According to HSE06, C on the O site paired with a Li interstitial defect in m-hafnium dioxide (charge 0, spin 1/2, on the O site with 4 Hf at a mean 2.20 Å, about C1 symmetry, nucleus: O with 4 Hf at 2.16 to 2.28 Å, 2.64 Å from the atom with the most spin) has a smallest-magnitude principal value of the ¹⁷O hyperfine tensor of -6.25 MHz, an oxygen-17 hyperfine interaction tensor eigenvalue with the middle absolute value of -6.66 MHz, a ¹⁷O HFC principal value Aii (greatest in magnitude) of -22.5 MHz and a core correction A1c to the ¹⁷O Fermi-contact hyperfine coupling of 4.02 MHz.
According to LAK on r2SCAN geometries, a Zn atom (bonded to 4 O at 1.92 to 2.03 Å) in non-crystalline Ga-Zn oxide of metal composition Ga:Zn = 1:2 (pristine, quenched model 6) (remark: such values missed their lab check; a learned potential made the glass) has a ⁶⁷Zn quadrupole coupling C_Q (eQV_zz/h) of 17.5 MHz.